{"compound": "gaseous SiN", "system": "name: silicon mononitride", "method": "binary-encounter-Bethe (BEB) theory on Hartree-Fock orbitals with an ωB97M-V threshold", "remark": "not checked against measurements", "electron energy at the ionization cross section maximum [eV]": 66}
{"compound": "gaseous SnH", "system": "name: tin monohydride", "method": "binary-encounter-Bethe (BEB) theory on Hartree-Fock orbitals with an ωB97M-V threshold", "remark": "not checked against measurements", "electron energy at the ionization cross section maximum [eV]": 42}
{"compound": "gaseous CF3OCF3", "system": "name: bis(trifluoromethyl) ether", "method": "binary-encounter-Bethe (BEB) theory on Hartree-Fock orbitals with an ωB97M-V threshold", "remark": "not checked against measurements", "electron energy at the ionization cross section maximum [eV]": 130}
{"compound": "gaseous CH2", "system": "name: methylene", "method": "binary-encounter-Bethe (BEB) theory on Hartree-Fock orbitals with an ωB97M-V threshold", "remark": "not checked against measurements", "electron energy at the ionization cross section maximum [eV]": 72}
{"compound": "gaseous C2H", "system": "name: ethynyl radical", "method": "binary-encounter-Bethe (BEB) theory on Hartree-Fock orbitals with an ωB97M-V threshold", "remark": "not checked against measurements", "electron energy at the ionization cross section maximum [eV]": 74}
{"compound": "gaseous CF3NO", "system": "name: trifluoronitrosomethane", "method": "binary-encounter-Bethe (BEB) theory on Hartree-Fock orbitals with an ωB97M-V threshold", "remark": "not checked against measurements", "electron energy at the ionization cross section maximum [eV]": 120}
{"compound": "gaseous Et2O", "system": "name: diethyl ether", "method": "binary-encounter-Bethe (BEB) theory on Hartree-Fock orbitals with an ωB97M-V threshold", "remark": "not checked against measurements", "electron energy at the ionization cross section maximum [eV]": 80}
{"compound": "gaseous NEtMe", "system": "name: ethylmethylaminyl radical", "method": "binary-encounter-Bethe (BEB) theory on Hartree-Fock orbitals with an ωB97M-V threshold", "remark": "not checked against measurements", "electron energy at the ionization cross section maximum [eV]": 78}
{"compound": "gaseous c-C4H2F6", "system": "name: 1,1,2,2,3,3-hexafluorocyclobutane", "method": "binary-encounter-Bethe (BEB) theory on Hartree-Fock orbitals with an ωB97M-V threshold", "remark": "not checked against measurements; its ionization threshold is unsure", "electron energy at the ionization cross section maximum [eV]": 118}
{"compound": "gaseous (CF3)2CHOH", "system": "name: hexafluoroisopropanol", "method": "binary-encounter-Bethe (BEB) theory on Hartree-Fock orbitals with an ωB97M-V threshold", "remark": "not checked against measurements", "electron energy at the ionization cross section maximum [eV]": 121}
{"compound": "gaseous CH3", "system": "name: methyl radical", "method": "binary-encounter-Bethe (BEB) theory on Hartree-Fock orbitals with an ωB97M-V threshold", "remark": "not checked against measurements", "electron energy at the ionization cross section maximum [eV]": 72}
{"compound": "gaseous c-Si6H12", "system": "name: cyclohexasilane", "method": "binary-encounter-Bethe (BEB) theory on Hartree-Fock orbitals with an ωB97M-V threshold", "remark": "not checked against measurements", "electron energy at the ionization cross section maximum [eV]": 58}
{"compound": "gaseous CO2", "system": "name: carbon dioxide", "method": "binary-encounter-Bethe (BEB) theory on Hartree-Fock orbitals with an ωB97M-V threshold", "remark": "not checked against measurements", "electron energy at the ionization cross section maximum [eV]": 105}
{"compound": "gaseous HNMe2", "system": "name: dimethylamine", "method": "binary-encounter-Bethe (BEB) theory on Hartree-Fock orbitals with an ωB97M-V threshold", "remark": "not checked against measurements", "electron energy at the ionization cross section maximum [eV]": 77}
{"compound": "gaseous CF3CH2CHF2", "system": "name: 1,1,1,3,3-pentafluoropropane", "method": "binary-encounter-Bethe (BEB) theory on Hartree-Fock orbitals with an ωB97M-V threshold", "remark": "not checked against measurements; its ionization threshold is unsure", "electron energy at the ionization cross section maximum [eV]": 116}
{"compound": "gaseous C2H3Cl", "system": "name: chloroethylene", "method": "binary-encounter-Bethe (BEB) theory on Hartree-Fock orbitals with an ωB97M-V threshold", "remark": "not checked against measurements", "electron energy at the ionization cross section maximum [eV]": 73}